Calculated properties

* aluminum antimonide/In$_{0.6875}$Al$_{0.3125}$As$_{0.75}$Sb$_{0.25}$ heterostructure (substrate: GaSb(001)): HSE06+SOC conduction-band edge of In$_{0.6875}$Al$_{0.3125}$As$_{0.75}$Sb$_{0.25}$ above that of AlSb -0.941 eV, valence-band edge of AlSb above that of In$_{0.6875}$Al$_{0.3125}$As$_{0.75}$Sb$_{0.25}$ 0.090 eV, calculated band gap of AlSb 1.456 eV, calculated band gap of In$_{0.6875}$Al$_{0.3125}$As$_{0.75}$Sb$_{0.25}$ 0.605 eV
* In$_{0.625}$Al$_{0.375}$As$_{0.5}$Sb$_{0.5}$/Al$_{0.1875}$Ga$_{0.8125}$Sb heterostructure (substrate: Al$_{0.1875}$Ga$_{0.8125}$Sb(001)): HSE06+SOC conduction-band edge of Al$_{0.1875}$Ga$_{0.8125}$Sb above that of In$_{0.625}$Al$_{0.375}$As$_{0.5}$Sb$_{0.5}$ 0.323 eV, valence-band edge of In$_{0.625}$Al$_{0.375}$As$_{0.5}$Sb$_{0.5}$ above that of Al$_{0.1875}$Ga$_{0.8125}$Sb -0.313 eV, calculated band gap of In$_{0.625}$Al$_{0.375}$As$_{0.5}$Sb$_{0.5}$ 0.782 eV, calculated band gap of Al$_{0.1875}$Ga$_{0.8125}$Sb 0.791 eV
* InAs$_{0.375}$P$_{0.625}$/In$_{0.5}$Al$_{0.5}$As heterostructure (substrate: InP(001)): HSE06+SOC conduction-band edge of In$_{0.5}$Al$_{0.5}$As above that of InAs$_{0.375}$P$_{0.625}$ 0.403 eV, valence-band edge of InAs$_{0.375}$P$_{0.625}$ above that of In$_{0.5}$Al$_{0.5}$As 0.070 eV, calculated band gap of InAs$_{0.375}$P$_{0.625}$ 0.956 eV, calculated band gap of In$_{0.5}$Al$_{0.5}$As 1.429 eV
* gallium arsenide/In$_{0.4375}$Ga$_{0.5625}$As$_{0.4375}$P$_{0.5625}$ heterostructure (substrate: GaAs(001)): HSE06+SOC conduction-band edge of In$_{0.4375}$Ga$_{0.5625}$As$_{0.4375}$P$_{0.5625}$ above that of GaAs -0.041 eV, valence-band edge of GaAs above that of In$_{0.4375}$Ga$_{0.5625}$As$_{0.4375}$P$_{0.5625}$ 0.176 eV, calculated band gap of GaAs 1.304 eV, calculated band gap of In$_{0.4375}$Ga$_{0.5625}$As$_{0.4375}$P$_{0.5625}$ 1.439 eV
* Al$_{0.6875}$Ga$_{0.3125}$As$_{0.25}$P$_{0.625}$Sb$_{0.125}$/In$_{0.0625}$Al$_{0.9375}$P heterostructure (substrate: AlAs$_{0.375}$P$_{0.625}$(001)): HSE06+SOC conduction-band edge of In$_{0.0625}$Al$_{0.9375}$P above that of Al$_{0.6875}$Ga$_{0.3125}$As$_{0.25}$P$_{0.625}$Sb$_{0.125}$ -0.226 eV, valence-band edge of Al$_{0.6875}$Ga$_{0.3125}$As$_{0.25}$P$_{0.625}$Sb$_{0.125}$ above that of In$_{0.0625}$Al$_{0.9375}$P 0.707 eV, calculated band gap of Al$_{0.6875}$Ga$_{0.3125}$As$_{0.25}$P$_{0.625}$Sb$_{0.125}$ 1.659 eV, calculated band gap of In$_{0.0625}$Al$_{0.9375}$P 2.141 eV
* Si$_{0.875}$Ge$_{0.125}$/silicon heterostructure (substrate: Si(001)): HSE06+SOC conduction-band edge of Si above that of Si$_{0.875}$Ge$_{0.125}$ -0.032 eV, valence-band edge of Si$_{0.875}$Ge$_{0.125}$ above that of Si 0.133 eV, calculated band gap of Si$_{0.875}$Ge$_{0.125}$ 1.022 eV, calculated band gap of Si 1.123 eV
* In$_{0.3125}$Al$_{0.6875}$As$_{0.6875}$P$_{0.3125}$/gallium arsenide heterostructure (substrate: GaAs(001)): HSE06+SOC conduction-band edge of GaAs above that of In$_{0.3125}$Al$_{0.6875}$As$_{0.6875}$P$_{0.3125}$ -0.184 eV, valence-band edge of In$_{0.3125}$Al$_{0.6875}$As$_{0.6875}$P$_{0.3125}$ above that of GaAs -0.411 eV, calculated band gap of In$_{0.3125}$Al$_{0.6875}$As$_{0.6875}$P$_{0.3125}$ 1.899 eV, calculated band gap of GaAs 1.304 eV
* GaAs$_{0.1875}$Sb$_{0.8125}$/gallium antimonide heterostructure (substrate: GaSb(001)): HSE06+SOC conduction-band edge of GaSb above that of GaAs$_{0.1875}$Sb$_{0.8125}$ 0.244 eV, valence-band edge of GaAs$_{0.1875}$Sb$_{0.8125}$ above that of GaSb -0.026 eV, calculated band gap of GaAs$_{0.1875}$Sb$_{0.8125}$ 0.371 eV, calculated band gap of GaSb 0.589 eV
* MgSe$_{0.25}$Te$_{0.75}$/Hg$_{0.6875}$Zn$_{0.3125}$Te heterostructure (substrate: MgS$_{0.125}$Te$_{0.875}$(001)): HSE06+SOC conduction-band edge of Hg$_{0.6875}$Zn$_{0.3125}$Te above that of MgSe$_{0.25}$Te$_{0.75}$ -1.457 eV, valence-band edge of MgSe$_{0.25}$Te$_{0.75}$ above that of Hg$_{0.6875}$Zn$_{0.3125}$Te -1.090 eV, calculated band gap of MgSe$_{0.25}$Te$_{0.75}$ 2.825 eV, calculated band gap of Hg$_{0.6875}$Zn$_{0.3125}$Te 0.278 eV
* Hg$_{0.625}$Cd$_{0.375}$S/Zn$_{0.4375}$Mg$_{0.5625}$Se heterostructure (substrate: InP(001)): HSE06+SOC conduction-band edge of Zn$_{0.4375}$Mg$_{0.5625}$Se above that of Hg$_{0.625}$Cd$_{0.375}$S 1.620 eV, valence-band edge of Hg$_{0.625}$Cd$_{0.375}$S above that of Zn$_{0.4375}$Mg$_{0.5625}$Se 0.298 eV, calculated band gap of Hg$_{0.625}$Cd$_{0.375}$S 0.926 eV, calculated band gap of Zn$_{0.4375}$Mg$_{0.5625}$Se 2.843 eV
* gallium arsenide/Al$_{0.4375}$Ga$_{0.5625}$P$_{0.875}$Sb$_{0.125}$ heterostructure (substrate: GaAs(001)): HSE06+SOC conduction-band edge of Al$_{0.4375}$Ga$_{0.5625}$P$_{0.875}$Sb$_{0.125}$ above that of GaAs 0.016 eV, valence-band edge of GaAs above that of Al$_{0.4375}$Ga$_{0.5625}$P$_{0.875}$Sb$_{0.125}$ 0.275 eV, calculated band gap of GaAs 1.304 eV, calculated band gap of Al$_{0.4375}$Ga$_{0.5625}$P$_{0.875}$Sb$_{0.125}$ 1.595 eV